Computed values

Within hybrid DFT (HSE06), Sr6ZnAl (No. 65) is found to have a mean density of states in a window of roughly ±0.2 eV centred on EF of 0.547 states/eV per atom.

Within DFT (PBEsol), Pt3Ga2 (No. 164) is found to have a mean density of states in a window of roughly ±0.2 eV centred on EF of 0.432 states/eV per atom.

Ga2NP (No. 51) was studied in SCAN (remark: doubtful: the cells may differ in a second way, such as a distortion that only some of them made, so their differences needn't come from the stated change), where its mean density of states in a window of roughly ±0.2 eV centred on EF equals 0.061 states/eV per atom.

Within DFT (PBEsol), NbIr8 (No. 139) is found to have a mean density of states in a window of roughly ±0.2 eV centred on EF of 0.882 states/eV per atom.

Hf3SSe2Te3 (No. 156) (ε_biax = +1.6% in the (0001) plane) was studied in hybrid DFT (HSE06), where its mean density of states in a window of roughly ±0.2 eV centred on EF equals 0.099 states/eV per atom.

Within GFN1-xTB (tight binding), Ge3Si3C4 (Imm2) is found to have a mean density of states in a window of roughly ±0.2 eV centred on EF of 0.130 states/eV per atom.

VTiSi4 (F222) (-1.5% biaxial strain in the (001) plane) was studied in DFT (PBEsol), where its mean density of states in a window of roughly ±0.2 eV centred on EF equals 0.337 states/eV per atom, its strain energy equals 7.323 meV per atom and its ⟨σ∥⟩ (tension positive) equals -6.178 GPa.

Ag5Al (No. 65) (in the unit cell of Pt5Al) was studied in r2SCAN+SOC, where its mean density of states in a window of roughly ±0.2 eV centred on EF equals 0.268 states/eV per atom.

HfNbCGe (No. 164) (ε_biax = -2.4% in the (11-20) plane) was studied in DFT (PBEsol), where its mean density of states in a window of roughly ±0.2 eV centred on EF equals 0.367 states/eV per atom, its strain energy equals 18.34 meV per atom and its ⟨σ∥⟩ (tension positive) equals -8.224 GPa.

Pb3Si2C3 (Fmm2) was studied in DFT (PBEsol), where its mean density of states in a window of roughly ±0.2 eV centred on EF equals 0.530 states/eV per atom.

Within TM, BaAuAg (No. 12) is found to have a mean density of states in a window of roughly ±0.2 eV centred on EF of 0.397 states/eV per atom.

Ni3Al2 (P4/mbm) (at 6 GPa) was studied in mBEEF, where its mean density of states in a window of roughly ±0.2 eV centred on EF equals 0.500 states/eV per atom.

V4NiGaC2 (No. 187) was studied in DFT (r2SCAN), where its mean density of states in a window of roughly ±0.2 eV centred on EF equals 0.574 states/eV per atom.

Within WC, Sc5PdAl4 (No. 123) (in the unit cell of Sc5PdGa4) (remark: doubtful) is found to have a mean density of states in a window of roughly ±0.2 eV centred on EF of 0.395 states/eV per atom.

Co5AlCu (No. 107) (ε_biax = +1.6% in the (001) plane) was studied in DFT (PBEsol), where its mean density of states in a window of roughly ±0.2 eV centred on EF equals 1.093 states/eV per atom, its spin polarisation in the vicinity of the Fermi level equals -61.97 %, its maximum atom-resolved spin moment equals 1.736 μB, its strain energy equals 1.625 meV per atom and its ⟨σ∥⟩ (tension positive) equals 1.347 GPa.

Within DFT (r2SCAN), Hf3Ta3Si4 (Amm2) (+2% uniaxial strain along [100]) is found to have a mean density of states in a window of roughly ±0.2 eV centred on EF of 0.285 states/eV per atom, a strain energy of 4.244 meV per atom and a uniaxial stress (tension positive) of 4.182 GPa.

ZrMoSi (No. 139) was studied in DFT (r2SCAN), where its mean density of states in a window of roughly ±0.2 eV centred on EF equals 0.489 states/eV per atom, its Voigt–Reuss–Hill shear modulus equals 49.11 GPa, its E_VRH equals 134.7 GPa, its elastic tensor component C11 equals 193.3 GPa, its elastic tensor component C12 equals 187.5 GPa and its elastic tensor component C13 equals 121.4 GPa.

Ta2Ag (No. 69) was studied in WC, where its mean density of states in a window of roughly ±0.2 eV centred on EF equals 0.671 states/eV per atom and its average vF equals 4.575 10⁵ m/s.

Li3BiSe4 (No. 65) was studied in hybrid DFT (HSE06), where its mean density of states in a window of roughly ±0.2 eV centred on EF equals 0.166 states/eV per atom.

Ti3Se4 (No. 12) (+0.75% [001] uniaxial strain) was studied in DFT (PBEsol), where its mean density of states in a window of roughly ±0.2 eV centred on EF equals 0.827 states/eV per atom, its maximum atom-resolved spin moment equals 0.000 μB, its strain energy equals 0.176 meV per atom and its uniaxial stress (tension positive) equals 0.543 GPa.

Within HSE12, Zr2AuGa3 (No. 166) is found to have a mean density of states in a window of roughly ±0.2 eV centred on EF of 0.283 states/eV per atom.

HfTiV2Si4 (Pmmm) was studied in DFT (PBEsol), where its mean density of states in a window of roughly ±0.2 eV centred on EF equals 0.654 states/eV per atom.

Within WC, PdSn4 (No. 68) (+3% [100] uniaxial strain) is found to have a mean density of states in a window of roughly ±0.2 eV centred on EF of 0.413 states/eV per atom.

Within DFT (PBEsol), Mn2FePtPd2 (No. 99) (remark: not the ground state) is found to have a mean density of states in a window of roughly ±0.2 eV centred on EF of 0.603 states/eV per atom, a spin polarisation in the vicinity of the Fermi level of -47.48 % and a maximum atom-resolved spin moment of 3.789 μB.

Within DFT (PBEsol), cubic perovskite BaBiO3 is found to have a mean density of states in a window of roughly ±0.2 eV centred on EF of 0.162 states/eV per atom.

TiAu4 (No. 87) (+0.5% [100] uniaxial strain) was studied in hybrid DFT (HSE06), where its mean density of states in a window of roughly ±0.2 eV centred on EF equals 0.327 states/eV per atom, its strain energy equals 0.071 meV per atom and its uniaxial stress (tension positive) equals 0.400 GPa.

Within DFT (r2SCAN), Ti2FeN (No. 194) is found to have a mean density of states in a window of roughly ±0.2 eV centred on EF of 0.542 states/eV per atom, a spin polarisation in the vicinity of the Fermi level of 0.57 % and a maximum atom-resolved spin moment of 2.322 μB.

Within r2SCAN+rVV10, Mn2CrSe4 (No. 111) (in the unit cell of Cu2CrSe4) is found to have a mean density of states in a window of roughly ±0.2 eV centred on EF of 0.327 states/eV per atom, a spin polarisation in the vicinity of the Fermi level of 72.16 % and a maximum atom-resolved spin moment of 3.980 μB.

InAuAs2 (No. 12) (+1.6% biaxial strain parallel to (001), zero out-of-plane strain) was studied in DFT (r2SCAN), where its mean density of states in a window of roughly ±0.2 eV centred on EF equals 0.229 states/eV per atom, its average vF equals 8.898 10⁵ m/s, its strain energy equals 5.534 meV per atom and its ⟨σ∥⟩ (tension positive) equals 2.460 GPa.

BaVCoP2 (I-4m2) (on the lattice of SrVCoP2) was studied in MS-B86bl, where its mean density of states in a window of roughly ±0.2 eV centred on EF equals 0.679 states/eV per atom, its spin polarisation in the vicinity of the Fermi level equals -10.31 % and its maximum atom-resolved spin moment equals 1.166 μB.

Within revTPSS, SnBiS (No. 12) is found to have a mean density of states in a window of roughly ±0.2 eV centred on EF of 0.233 states/eV per atom.

Within HSE12s, LaZnGa2Al4 (No. 123) (remark: doubtful) is found to have a mean density of states in a window of roughly ±0.2 eV centred on EF of 0.278 states/eV per atom.